DFT results

At the r2SCAN meta-GGA level, an O atom (neighbours Ga at 1.91 Å (which has 4 O), In at 2.08 Å (4 O), In at 2.16 Å (5 O), Zn at 2.25 Å (6 O); 2.68 Å from the defect) at an O vacancy (charge +1; the missing O was bonded to 2 In and 2 Ga; nearest metals In at 2.0 Å, Ga at 2.1 Å, Ga at 2.3 Å, In at 2.6 Å and Zn at 2.9 Å) in InGaZnO4 in the amorphous state (remark: not checked against measurements; a learned potential made the glass; it may ionize in a larger cell; this form is never the stable one in HSE06) shows an A_iso(¹⁷O) of -60.8 MHz, a smallest-magnitude principal value of the ¹⁷O hyperfine tensor of -53.2 MHz, an intermediate-magnitude principal component of the oxygen-17 hyperfine interaction of -53.9 MHz and a largest-magnitude principal value of the ¹⁷O hyperfine tensor of -75.4 MHz.
According to r2SCAN meta-GGA, an O atom (neighbours Ga at 1.86 Å (which has 3 O), Ga at 1.99 Å (6 O), In at 2.11 Å (6 O), In at 2.57 Å (5 O); 2.87 Å from the defect) at an O vacancy holding one H (charge 0; as H on metal; the missing O was bonded to 2 Ga and 1 Zn; nearest metals Ga at 1.6 Å, Zn at 2.1 Å, Ga at 2.3 Å, Ga at 3.1 Å and Zn at 3.1 Å) in non-crystalline In–Ga–Zn oxide with [In]:[Ga]:[Zn] = 1:2:1 (remark: not checked against measurements; a learned potential made the glass; this form is never the stable one in HSE06) has an A_iso(¹⁷O) of -39.2 MHz, a smallest-magnitude principal value of the ¹⁷O hyperfine tensor of -27.4 MHz, an intermediate-magnitude principal component of the oxygen-17 hyperfine interaction of -27.7 MHz and a largest-magnitude principal value of the ¹⁷O hyperfine tensor of -62.6 MHz.
At the LAK on r2SCAN geometries level, an O atom (neighbours Ga at 1.80 Å (which has 3 O), Ga at 1.84 Å (4 O), In at 2.17 Å (6 O); 3.1 Å from the defect) at an O vacancy (charge +1; the missing O was bonded to 1 In and 3 Ga; nearest metals Ga at 1.8 Å, Ga at 1.8 Å, Ga at 2.3 Å, In at 2.8 Å and Ga at 3.1 Å) in amorphous In-Ga oxide (In:Ga = 1:2) (remark: not checked against measurements; a learned potential made the glass; this form is never the stable one in HSE06) shows an A_iso(¹⁷O) of -43.2 MHz, a smallest-magnitude principal value of the ¹⁷O hyperfine tensor of -35.6 MHz, an intermediate-magnitude principal component of the oxygen-17 hyperfine interaction of -35.7 MHz and a largest-magnitude principal value of the ¹⁷O hyperfine tensor of -58.3 MHz.
According to LAK on r2SCAN geometries, an O atom (neighbours Ga at 1.84 Å (which has 3 O), In at 2.10 Å (6 O), In at 2.11 Å (5 O); 3.34 Å from the defect) at an O vacancy (charge +1; the missing O was bonded to 2 In and 2 Ga; nearest metals Ga at 1.8 Å, In at 2.5 Å, Ga at 2.6 Å, In at 2.8 Å and Ga at 3.4 Å) in amorphous In-Ga oxide (In:Ga = 2:1) (remark: not checked against measurements; a learned potential made the glass; it may ionize in a larger cell; this form is never the stable one in HSE06) has an A_iso(¹⁷O) of -47.4 MHz, a smallest-magnitude principal value of the ¹⁷O hyperfine tensor of -41.3 MHz, an intermediate-magnitude principal component of the oxygen-17 hyperfine interaction of -41.5 MHz and a largest-magnitude principal value of the ¹⁷O hyperfine tensor of -59.5 MHz.
According to LAK on r2SCAN geometries, an O atom (neighbours Ga at 1.84 Å (which has 3 O), Ga at 2.04 Å (4 O), Zn at 2.11 Å (5 O), In at 2.34 Å (5 O); 2.87 Å from the defect) at an O vacancy (charge +1; the missing O was bonded to 2 Ga and 1 Zn; nearest metals Ga at 1.8 Å, Ga at 1.8 Å, Zn at 2.1 Å, Ga at 2.9 Å and Zn at 3.5 Å) in non-crystalline In–Ga–Zn oxide with [In]:[Ga]:[Zn] = 1:3:2 (remark: not checked against measurements; a learned potential made the glass; this form is never the stable one in HSE06) has an A_iso(¹⁷O) of -36.1 MHz, a smallest-magnitude principal value of the ¹⁷O hyperfine tensor of -24.1 MHz, an intermediate-magnitude principal component of the oxygen-17 hyperfine interaction of -24.6 MHz and a largest-magnitude principal value of the ¹⁷O hyperfine tensor of -59.7 MHz.
According to LAK on r2SCAN geometries, an O atom (neighbours Ga at 1.87 Å (which has 4 O), Ga at 1.92 Å (5 O), Ga at 1.99 Å (6 O); 2.27 Å from the defect) at an O vacancy holding one H (charge 0; as H on metal; the missing O was bonded to 4 Ga; nearest metals Ga at 1.6 Å, Ga at 2.0 Å, Ga at 2.2 Å, Ga at 2.2 Å and Ga at 3.3 Å) in Ga2O3 in the amorphous state (remark: not checked against measurements; a learned potential made the glass; it may ionize in a larger cell; this form is never the stable one in HSE06) has an A_iso(¹⁷O) of -42.8 MHz, a smallest-magnitude principal value of the ¹⁷O hyperfine tensor of -33.7 MHz, an intermediate-magnitude principal component of the oxygen-17 hyperfine interaction of -34.2 MHz and a largest-magnitude principal value of the ¹⁷O hyperfine tensor of -60.4 MHz.
At the LAK on r2SCAN geometries level, an O atom (neighbours Zn at 1.95 Å (which has 4 O), In at 2.07 Å (6 O), In at 2.12 Å (5 O); 2.42 Å from the defect) at an O vacancy holding two H (charge +1; as two H on metals; the missing O was bonded to 3 In and 1 Zn; nearest metals In at 2.0 Å, Zn at 2.1 Å, In at 2.3 Å, In at 2.5 Å and Zn at 3.6 Å) in non-crystalline In–Ga–Zn oxide with [In]:[Ga]:[Zn] = 2:1:2 (remark: a learned potential made the glass; the structure isn't a minimum in HSE06; this form is never the stable one in HSE06) shows an A_iso(¹⁷O) of -30.2 MHz, a smallest-magnitude principal value of the ¹⁷O hyperfine tensor of -9.0 MHz, an intermediate-magnitude principal component of the oxygen-17 hyperfine interaction of -9.4 MHz and a largest-magnitude principal value of the ¹⁷O hyperfine tensor of -72.2 MHz.
At the LAK on r2SCAN geometries level, an O atom (neighbours Ga at 1.83 Å (which has 4 O), Ga at 1.94 Å (4 O), Zn at 2.05 Å (4 O); 2.64 Å from the defect) at an O vacancy (charge +1; the missing O was bonded to 2 Ga and 1 Zn; nearest metals Ga at 1.6 Å, Ga at 1.8 Å, Zn at 2.5 Å, Ga at 3.0 Å and Zn at 3.3 Å) in amorphous gallium-zinc oxide (1:1 Ga:Zn) (remark: not checked against measurements; a learned potential made the glass; this form is never the stable one in HSE06) shows an A_iso(¹⁷O) of -96.0 MHz, a smallest-magnitude principal value of the ¹⁷O hyperfine tensor of -74.0 MHz, an intermediate-magnitude principal component of the oxygen-17 hyperfine interaction of -74.0 MHz and a largest-magnitude principal value of the ¹⁷O hyperfine tensor of -139 MHz.
According to LAK on r2SCAN geometries, an O atom (neighbours Ga at 1.85 Å (which has 3 O), Zn at 2.00 Å (4 O), In at 2.26 Å (6 O); 2.75 Å from the defect) at an O vacancy (charge +1; the missing O was bonded to 1 In, 1 Ga and 2 Zn; nearest metals Ga at 1.7 Å, Zn at 2.2 Å, In at 2.4 Å, Zn at 2.9 Å and Ga at 3.2 Å) in non-crystalline In–Ga–Zn oxide with [In]:[Ga]:[Zn] = 1:1:2 (remark: not checked against measurements; a learned potential made the glass; this form is never the stable one in HSE06) has an A_iso(¹⁷O) of -44.2 MHz, a smallest-magnitude principal value of the ¹⁷O hyperfine tensor of -32.7 MHz, an intermediate-magnitude principal component of the oxygen-17 hyperfine interaction of -33.3 MHz and a largest-magnitude principal value of the ¹⁷O hyperfine tensor of -66.6 MHz.
According to HSE06 on r2SCAN geometries, an O atom (neighbours Zn at 2.03 Å (which has 4 O), In at 2.10 Å (5 O), In at 2.13 Å (6 O), Zn at 2.19 Å (5 O); H at 2.18 Å; 2.18 Å from the defect) at interstitial H (charge 0; as H on metal; nearest metals Zn at 1.9 Å, Zn at 2.8 Å, Zn at 3.0 Å, In at 3.0 Å and In at 3.1 Å) in amorphous indium-zinc oxide (5:1 In:Zn) (remark: a learned potential made the glass; this form is never the stable one in HSE06) has an A_iso(¹⁷O) of -80.0 MHz, a smallest-magnitude principal value of the ¹⁷O hyperfine tensor of -59.0 MHz, an intermediate-magnitude principal component of the oxygen-17 hyperfine interaction of -59.0 MHz and a largest-magnitude principal value of the ¹⁷O hyperfine tensor of -121 MHz.
At the LAK on r2SCAN geometries level, an O atom (neighbours Ga at 1.82 Å (which has 3 O), Zn at 1.94 Å (4 O), Zn at 2.02 Å (4 O); 5.92 Å from the defect) at an O vacancy holding one H (charge 0; as H on metal; the missing O was bonded to 1 Ga and 3 Zn; nearest metals Ga at 1.7 Å, Zn at 2.2 Å, Zn at 2.3 Å, Zn at 2.7 Å and Zn at 3.3 Å) in amorphous gallium-zinc oxide (1:5 Ga:Zn) (remark: not checked against measurements; a learned potential made the glass; it may ionize in a larger cell; this form is never the stable one in HSE06) shows an A_iso(¹⁷O) of -49.3 MHz, a smallest-magnitude principal value of the ¹⁷O hyperfine tensor of -32.3 MHz, an intermediate-magnitude principal component of the oxygen-17 hyperfine interaction of -32.8 MHz and a largest-magnitude principal value of the ¹⁷O hyperfine tensor of -82.8 MHz.
At the r2SCAN meta-GGA level, an O atom (neighbours Ga at 1.87 Å (which has 3 O), In at 2.07 Å (4 O), In at 2.17 Å (5 O); 2.15 Å from the defect) at an O vacancy (charge +1; the missing O was bonded to 2 In and 1 Ga; nearest metals Ga at 1.9 Å, In at 2.2 Å, In at 2.6 Å, In at 3.5 Å and In at 3.7 Å) in non-crystalline In–Ga–Zn oxide with [In]:[Ga]:[Zn] = 3:1:1 (remark: not checked against measurements; a learned potential made the glass; it may ionize in a larger cell; this form is never the stable one in HSE06) shows an A_iso(¹⁷O) of -112 MHz, a smallest-magnitude principal value of the ¹⁷O hyperfine tensor of -106 MHz, an intermediate-magnitude principal component of the oxygen-17 hyperfine interaction of -106 MHz and a largest-magnitude principal value of the ¹⁷O hyperfine tensor of -123 MHz.
According to r2SCAN meta-GGA, an O atom (neighbours In at 2.08 Å (which has 5 O), In at 2.08 Å (4 O), In at 2.18 Å (5 O); 3.31 Å from the defect) at an O vacancy (charge +1; the missing O was bonded to 2 In and 1 Ga; nearest metals In at 1.9 Å, In at 2.1 Å, Ga at 2.3 Å, In at 3.3 Å and In at 3.7 Å) in non-crystalline In–Ga–Zn oxide with [In]:[Ga]:[Zn] = 3:1:2 (remark: not checked against measurements; a learned potential made the glass; it may ionize in a larger cell; this form is never the stable one in HSE06) has an A_iso(¹⁷O) of -37.3 MHz, a smallest-magnitude principal value of the ¹⁷O hyperfine tensor of -26.5 MHz, an intermediate-magnitude principal component of the oxygen-17 hyperfine interaction of -26.9 MHz and a largest-magnitude principal value of the ¹⁷O hyperfine tensor of -58.7 MHz.
According to LAK on r2SCAN geometries, an O atom (neighbours Ga at 1.84 Å (which has 4 O), Ga at 1.84 Å (3 O), Zn at 2.24 Å (6 O); 3.64 Å from the defect) at an O vacancy (charge +1; the missing O was bonded to 2 Ga and 1 Zn; nearest metals Zn at 1.9 Å, Ga at 2.1 Å, Ga at 2.3 Å, Ga at 3.5 Å and Zn at 3.8 Å) in amorphous gallium-zinc oxide (2:1 Ga:Zn) (remark: not checked against measurements; a learned potential made the glass; this form is never the stable one in HSE06) has an A_iso(¹⁷O) of -29.5 MHz, a smallest-magnitude principal value of the ¹⁷O hyperfine tensor of -18.1 MHz, an intermediate-magnitude principal component of the oxygen-17 hyperfine interaction of -18.8 MHz and a largest-magnitude principal value of the ¹⁷O hyperfine tensor of -51.6 MHz.
At the HSE06 on r2SCAN geometries level, an O atom (neighbours Ga at 1.85 Å (which has 3 O), Ga at 1.93 Å (5 O), Ga at 2.04 Å (6 O); 3.45 Å from the defect) at interstitial H (charge 0; as a hydroxyl; nearest metals Ga at 2.1 Å, Ga at 2.4 Å, In at 2.7 Å, Ga at 2.7 Å and Ga at 3.3 Å) in amorphous In-Ga oxide (In:Ga = 1:5) (remark: not checked against measurements; a learned potential made the glass; this form is never the stable one in HSE06) shows an A_iso(¹⁷O) of -51.8 MHz, a smallest-magnitude principal value of the ¹⁷O hyperfine tensor of -39.7 MHz, an intermediate-magnitude principal component of the oxygen-17 hyperfine interaction of -39.9 MHz and a largest-magnitude principal value of the ¹⁷O hyperfine tensor of -75.7 MHz.
At the LAK on r2SCAN geometries level, an O atom (neighbours Zn at 1.92 Å (which has 4 O), In at 2.05 Å (6 O), Zn at 2.11 Å (4 O), In at 2.22 Å (6 O); 2.54 Å from the defect) at interstitial H (charge 0; as H on metal; nearest metals Zn at 1.7 Å, In at 2.3 Å, In at 2.5 Å, In at 3.1 Å and Zn at 3.2 Å) in non-crystalline In–Ga–Zn oxide with [In]:[Ga]:[Zn] = 5:1:6 (remark: a learned potential made the glass; the structure isn't a minimum in HSE06; this form is never the stable one in HSE06) shows an A_iso(¹⁷O) of -24.0 MHz, a smallest-magnitude principal value of the ¹⁷O hyperfine tensor of -7.5 MHz, an intermediate-magnitude principal component of the oxygen-17 hyperfine interaction of -7.8 MHz and a largest-magnitude principal value of the ¹⁷O hyperfine tensor of -56.7 MHz.